DFT results

formula, space group, theory, computed band gap [eV]
Ca3Mg4La, P4/mmm, PBEsol, 0.00